DFT results

According to r2SCAN meta-GGA, Cl at the S position (Cl_{S}) in orthorhombic Lu2S2Te (#71) (1 of 10 replaced) has an a of 4.063 Å, a length of lattice vector b of 5.289 Å, a unit-cell parameter c of 12.95 Å, a mean dopant–neighbour distance over the 4 closest atoms of 2.809 Å and a volumetric strain based on volume per atom of -1.155 %.
According to HSE06 hybrid DFT, Br at the O position (Br_{O}) (next to 2 Al and 1 V) in orthorhombic aluminum vanadate (#30) (1 of 16 replaced) has an a of 4.841 Å, a length of lattice vector b of 4.598 Å, a unit-cell parameter c of 5.682 Å, a mean dopant–neighbour distance over the 3 closest atoms of 2.506 Å and a volumetric strain based on volume per atom of 13.35 %.